Computed values

Zn8Se3Te5 (P3m1), Sb substituting for Se (site 3 of 3), 1 in 9 | HSE | calculated E_gap (HOMO-LUMO) 0.000 eV
SnSi7C2Ge6 (Cm), P substituting for C (4-fold site), 1 in 6 | GGA-PBEsol | calculated E_gap (HOMO-LUMO) 0.000 eV